DFT results

MoMnLaCaO6 in Pc, monoclinic | r2SCAN+U | electrons per atom (filled shells, La 5d) 1.2 | band centre from the valence band top (filled shells, La 5d) -4.34 eV | electrons per atom (filled shells, La 4f) 0.2 | band centre from the valence band top (filled shells, La 4f) -3.26 eV | electrons per atom (filled shells, Mn 3d) 5.1 | band centre from the valence band top (filled shells, Mn 3d) -2.77 eV
CuSc4C2S in P-6m2, hexagonal | r2SCAN meta-GGA | electrons per atom (filled shells, Sc 3d) 1.7 | band centre from the Fermi level (filled shells, Sc 3d) -2.75 eV | electrons per atom (filled shells, Cu 3d) 9.8 | band centre from the Fermi level (filled shells, Cu 3d) -3.25 eV | electrons per atom (filled shells, C 2p) 3.5 | band centre from the Fermi level (filled shells, C 2p) -2.16 eV
SiAs4Te7 in P-3m1 | r2SCAN+rVV10 | electrons per atom (filled shells, Te 5s) 1.9 | band centre from the valence band top (filled shells, Te 5s) -11.51 eV | electrons per atom (filled shells, Te 5p) 4.1 | band centre from the valence band top (filled shells, Te 5p) -3.18 eV
Rb2KAt3 in P-3m1 | r2SCAN+rVV10 | electrons per atom (filled shells, Rb 4p) 6.0 | band centre from the valence band top (filled shells, Rb 4p) -9.83 eV | electrons per atom (filled shells, K 3p) 6.0 | band centre from the valence band top (filled shells, K 3p) -12.61 eV | electrons per atom (filled shells, At 6p) 5.7 | band centre from the valence band top (filled shells, At 6p) -0.55 eV
PdCdK2O4 in P2/m, monoclinic | r2SCAN meta-GGA | electrons per atom (filled shells, K 3p) 5.9 | band centre from the valence band top (filled shells, K 3p) -13.71 eV | electrons per atom (filled shells, Cd 4d) 9.9 | band centre from the valence band top (filled shells, Cd 4d) -7.13 eV | electrons per atom (filled shells, Pd 4d) 7.9 | band centre from the valence band top (filled shells, Pd 4d) -4.25 eV
Cu2SiS3 in Imm2 | r2SCAN meta-GGA | electrons per atom (filled shells, Cu 3d) 9.8 | band centre from the valence band top (filled shells, Cu 3d) -2.25 eV | electrons per atom (filled shells, Si 3p) 2.2 | electrons per atom (filled shells, S 3p) 4.8 | band centre from the valence band top (filled shells, S 3p) -4.90 eV
AgLaBaSi3 in Fmmm, orthorhombic | r2SCAN meta-GGA | electrons per atom (filled shells, Ba 5p) 6.0 | band centre from the Fermi level (filled shells, Ba 5p) -13.65 eV | electrons per atom (filled shells, La 5d) 2.2 | band centre from the Fermi level (filled shells, La 5d) -2.27 eV | electrons per atom (filled shells, La 4f) 0.1 | band centre from the Fermi level (filled shells, La 4f) -1.89 eV
Al3Ni2Zr in P6/mmm, hexagonal | r2SCAN meta-GGA | electrons per atom (filled shells, Zr 4d) 3.0 | band centre from the Fermi level (filled shells, Zr 4d) -2.20 eV | electrons per atom (filled shells, Ni 3d) 8.9 | band centre from the Fermi level (filled shells, Ni 3d) -2.33 eV | electrons per atom (filled shells, Al 3p) 2.5 | band centre from the Fermi level (filled shells, Al 3p) -3.82 eV
PbRb2F6 in P-3m1, trigonal | r2SCAN meta-GGA | electrons per atom (filled shells, Rb 4p) 6.0 | band centre from the valence band top (filled shells, Rb 4p) -6.22 eV | electrons per atom (filled shells, Pb 6s) 0.8 | band centre from the valence band top (filled shells, Pb 6s) -5.33 eV | electrons per atom (filled shells, Pb 6p) 0.7 | band centre from the valence band top (filled shells, Pb 6p) -2.19 eV
NpY2Rb2S6 in C2/m, monoclinic | r2SCAN+rVV10 | electrons per atom (filled shells, S 3p) 4.8 | band centre from the valence band top (filled shells, S 3p) -1.83 eV
AuLa2Ge3 in Fmmm, orthorhombic | r2SCAN meta-GGA | electrons per atom (filled shells, Ge 4s) 1.3 | band centre from the Fermi level (filled shells, Ge 4s) -9.25 eV | electrons per atom (filled shells, Ge 4p) 2.9 | band centre from the Fermi level (filled shells, Ge 4p) -3.35 eV
AgPtPd4 in Fddd, orthorhombic | r2SCAN meta-GGA | electrons per atom (filled shells, Pd 4d) 9.3 | band centre from the Fermi level (filled shells, Pd 4d) -2.44 eV | electrons per atom (filled shells, Pt 5d) 9.0 | band centre from the Fermi level (filled shells, Pt 5d) -2.86 eV | electrons per atom (filled shells, Ag 4d) 9.8 | band centre from the Fermi level (filled shells, Ag 4d) -4.20 eV
PaScRa2O6 in Fm-3m, cubic | r2SCAN meta-GGA | electrons per atom (filled shells, O 2p) 4.9 | band centre from the valence band top (filled shells, O 2p) -1.60 eV
Mg3Ca2Si4 in C2/m, monoclinic | r2SCAN meta-GGA | electrons per atom (filled shells, Si 3p) 3.9 | band centre from the Fermi level (filled shells, Si 3p) -3.17 eV
MnMgLaGe2 in I-4m2, tetragonal | r2SCAN meta-GGA | electrons per atom (filled shells, La 5d) 2.3 | band centre from the Fermi level (filled shells, La 5d) -2.53 eV | electrons per atom (filled shells, La 4f) 0.2 | band centre from the Fermi level (filled shells, La 4f) -1.75 eV | electrons per atom (filled shells, Mn 3d) 5.6 | band centre from the Fermi level (filled shells, Mn 3d) -3.39 eV
Mg3Zr2In3 in Pmmm | r2SCAN meta-GGA | electrons per atom (filled shells, Zr 4d) 3.5 | band centre from the Fermi level (filled shells, Zr 4d) -1.57 eV | electrons per atom (filled shells, In 5s) 1.2 | band centre from the Fermi level (filled shells, In 5s) -6.02 eV | electrons per atom (filled shells, In 5p) 2.7 | band centre from the Fermi level (filled shells, In 5p) -2.76 eV
Ca2Ni4AlSn3 in P-4m2 | r2SCAN meta-GGA | electrons per atom (filled shells, Sn 5p) 3.3 | band centre from the Fermi level (filled shells, Sn 5p) -2.94 eV
ordered Zr0.75Ti0.25Zn2 in R3m, rhombohedral | r2SCAN meta-GGA | electrons per atom (filled shells, Zr 4d) 3.6 | band centre from the Fermi level (filled shells, Zr 4d) -1.70 eV | electrons per atom (filled shells, Ti 3d) 3.1 | band centre from the Fermi level (filled shells, Ti 3d) -1.21 eV | electrons per atom (filled shells, Zn 3d) 9.9 | band centre from the Fermi level (filled shells, Zn 3d) -7.45 eV
C15H22O2 in C2, monoclinic | r2SCAN+rVV10 | electrons per atom (filled shells, C 2p) 2.9 | band centre from the valence band top (filled shells, C 2p) -4.45 eV | electrons per atom (filled shells, H 1s) 0.7 | band centre from the valence band top (filled shells, H 1s) -4.64 eV | electrons per atom (filled shells, O 2p) 4.6 | band centre from the valence band top (filled shells, O 2p) -2.91 eV
NdPdP in P63/mmc | r2SCAN meta-GGA | electrons per atom (filled shells, Nd 5d) 2.0 | band centre from the Fermi level (filled shells, Nd 5d) -3.21 eV | electrons per atom (filled shells, Pd 4d) 9.3 | band centre from the Fermi level (filled shells, Pd 4d) -3.85 eV | electrons per atom (filled shells, P 3p) 3.9 | band centre from the Fermi level (filled shells, P 3p) -3.62 eV
W2Ti4C3As3 in C2/c, monoclinic | r2SCAN meta-GGA | electrons per atom (filled shells, Ti 3d) 2.9 | band centre from the Fermi level (filled shells, Ti 3d) -3.00 eV | electrons per atom (filled shells, W 5d) 4.9 | band centre from the Fermi level (filled shells, W 5d) -3.90 eV | electrons per atom (filled shells, C 2p) 3.3 | band centre from the Fermi level (filled shells, C 2p) -4.50 eV
C10H16Br2N2O2S in P-1, triclinic | r2SCAN+rVV10 | electrons per atom (filled shells, C 2p) 2.7 | band centre from the valence band top (filled shells, C 2p) -5.49 eV | electrons per atom (filled shells, H 1s) 0.7 | band centre from the valence band top (filled shells, H 1s) -5.47 eV | electrons per atom (filled shells, O 2p) 4.7 | band centre from the valence band top (filled shells, O 2p) -2.95 eV
SnNbZrC in P-3m1, trigonal | r2SCAN meta-GGA | electrons per atom (filled shells, Zr 4d) 3.0 | band centre from the Fermi level (filled shells, Zr 4d) -2.88 eV | electrons per atom (filled shells, Nb 4d) 4.2 | band centre from the Fermi level (filled shells, Nb 4d) -3.11 eV | electrons per atom (filled shells, Sn 5s) 1.4 | band centre from the Fermi level (filled shells, Sn 5s) -7.79 eV
La4Mg in I4/mmm | r2SCAN meta-GGA | electrons per atom (filled shells, La 5d) 2.4 | band centre from the Fermi level (filled shells, La 5d) -0.94 eV | electrons per atom (filled shells, La 4f) 0.1 | band centre from the Fermi level (filled shells, La 4f) -0.64 eV
AgCeIBr4 in C2/m, monoclinic | r2SCAN+rVV10 | electrons per atom (filled shells, Ag 4d) 9.9 | band centre from the valence band top (filled shells, Ag 4d) -2.15 eV | electrons per atom (filled shells, Ce 5d) 2.0 | electrons per atom (filled shells, Ce 4f) 1.0 | band centre from the valence band top (filled shells, Ce 4f) -0.86 eV | electrons per atom (filled shells, I 5p) 5.1
In4AuPdNa2 in Amm2, orthorhombic | r2SCAN meta-GGA | electrons per atom (filled shells, Pd 4d) 9.4 | band centre from the Fermi level (filled shells, Pd 4d) -3.01 eV | electrons per atom (filled shells, Au 5d) 9.6 | band centre from the Fermi level (filled shells, Au 5d) -4.96 eV | electrons per atom (filled shells, In 5s) 1.2 | band centre from the Fermi level (filled shells, In 5s) -5.55 eV
AgPtPd2B in P4/mmm, tetragonal | r2SCAN meta-GGA | electrons per atom (filled shells, B 2p) 2.4 | band centre from the Fermi level (filled shells, B 2p) -5.07 eV
Pu4NaO12 in P-1, triclinic | r2SCAN+U | electrons per atom (filled shells, Pu 6d) 1.4 | band centre from the valence band top (filled shells, Pu 6d) -4.05 eV | electrons per atom (filled shells, Pu 5f) 4.8 | band centre from the valence band top (filled shells, Pu 5f) -2.07 eV | electrons per atom (filled shells, O 2p) 4.4 | band centre from the valence band top (filled shells, O 2p) -3.25 eV
LaMg6In6 in Immm | r2SCAN meta-GGA | electrons per atom (filled shells, In 5p) 2.6 | band centre from the Fermi level (filled shells, In 5p) -2.60 eV
Zr9O2N4 in P-3c1, trigonal | r2SCAN meta-GGA | electrons per atom (filled shells, Zr 4d) 2.7 | band centre from the Fermi level (filled shells, Zr 4d) -2.47 eV | electrons per atom (filled shells, O 2p) 4.9 | band centre from the Fermi level (filled shells, O 2p) -6.86 eV | electrons per atom (filled shells, N 2p) 4.1 | band centre from the Fermi level (filled shells, N 2p) -4.85 eV
SnNpTlCl6 in P-31c, trigonal | r2SCAN+U | electrons per atom (filled shells, Tl 6s) 2.0 | band centre from the valence band top (filled shells, Tl 6s) -4.21 eV | electrons per atom (filled shells, Tl 6p) 0.6 | electrons per atom (filled shells, Np 6d) 1.6 | electrons per atom (filled shells, Np 5f) 4.2 | band centre from the valence band top (filled shells, Np 5f) -0.31 eV
Ag3AuSe2 in I4132 | r2SCAN meta-GGA | electrons per atom (filled shells, Ag 4d) 9.9 | band centre from the valence band top (filled shells, Ag 4d) -3.83 eV | electrons per atom (filled shells, Au 5d) 9.6 | band centre from the valence band top (filled shells, Au 5d) -3.96 eV | electrons per atom (filled shells, Se 4p) 4.8 | band centre from the valence band top (filled shells, Se 4p) -3.17 eV